Simulation summary

- (101)-oriented alpha-cristobalite SiO2 with a silanol number of 4.9 OH/nm2 (all single silanols), reaction Sn-O-H* + SiCl4 → Sn-O-SiCl3* + HCl (next cycle's ligand exchange; following O-H* + SnCl4 → O-SnCl3* + HCl and then O-SnCl3* + H2O → O-SnCl2(OH)* + HCl and then O-SnCl2(OH)* + H2O → O-SnCl(OH)2* + HCl and then O-SnCl(OH)2* + H2O → O-Sn(OH)3* + HCl; the grafted Sn is bonded to one O and one OH of the surface), cell area 1.63 nm²: transition-state theory on RPBE//r²SCAN+rVV10 (remark: r2SCAN+rVV10 missed its lab check on barriers; a higher saddle may lie on the way; the starting surface has a lower form) lg(r/s⁻¹) per vacant site for reaction from the gas phase at 100 °C and 1 Torr -12.9, lg(r/s⁻¹) per vacant site for reaction from the gas phase at 200 °C and 1 Torr -10.1, lg(r/s⁻¹) per vacant site for reaction from the gas phase at 300 °C and 1 Torr -8.2, lg(r/s⁻¹) per vacant site for reaction from the gas phase at 400 °C and 1 Torr -6.9
- hydroxyl-covered monoclinic HfO2(001) with a bridging OH density of 7.6 × 10¹⁴ cm⁻², surface Hf atom (bonded to 6 O, and to O of the adsorbate; 1.1 Å below the adsorbate-free surface's top heavy atom) beside reacted hexafluoroacetylacetone (enol) (split into C5HF6O2 (on Hf) and H (on O)), surface concentration Γ = 0.95 nm⁻²: r²SCAN+rVV10 (remark: other products may be lower) min. Hf-O bond distance 2.05 Å, largest bonded Hf–O distance 2.26 Å, distance from surface Hf to the bonded O atom of the adsorbate 2.21 Å